Calculated properties

[HSE06] trigonal intermetallic Zr3Ir2RhAl3 [P31m], V_Al^0, 27-atom cell, μ_i = μ_i(pure element) (remark: doubtful: it includes the strain energy of another functional's geometry): defect formation energy = 2.98 eV
[BEEF-vdW] NbNi4Al5 [P4/mmm], neutral Ni vacancy (site 1 of 2), 40-atom cell, from the pure elements (remark: doubtful: it includes the strain energy of another functional's geometry): defect formation energy = 1.16 eV
[PBEsol] cubic tantalum [Im-3m]: bulk modulus = 205 GPa; vs lab value: bulk modulus 190 GPa (adiabatic)
[r2SCAN] tetragonal intermetallic MgAu6 [P4/mmm]: lattice constant a = 4.011 Å, lattice constant c = 8.165 Å